DFT results

[r²SCAN] Sc2In2AlN5 [R3m], neutral Al-on-Sc antisite (site 2 of 2), 40-atom cell, from the pure elements: formation energy = 2.16 eV